1. Cu$_{2}$O$_{4}$PbZn [C2/m]: PET-MAD-S 1.6 (machine-learned potential) (remark: without LO-TO splitting) highest Γ-point phonon frequency 630 1/cm
2. At$_{4}$La$_{2}$Se$_{3}$TeY$_{2}$ [Cm]: rVV10 volume per atom 38.4 Å³ per atom
3. CoMo$_{3}$ [Pm-3n]: GGA-PBEsol N(E) within ~0.2 eV of E$_{F}$ 1.175 states/eV per atom, spin polarization P close to the Fermi level -25.65 %, G$_{H}$ 120.6 GPa, Young's modulus (Voigt–Reuss–Hill average) 314.8 GPa, C$_{11}$ 508.1 GPa, C$_{12}$ 150.3 GPa
4. Ag$_{2}$Pd [P-3m1]: HSE volume per atom 16.6 Å³ per atom